Simulation summary

r2SCAN with semicore states gives a Ga atom (bonded to 4 O at 1.81 to 1.95 Å) in amorphous Ga-Zn oxide (Ga:Zn = 5:1) (defect-free, quenched sample 7) (remark: such values missed their lab check; a learned potential made the glass) a ⁷¹Ga QCC (C_Q) of 30.6 MHz.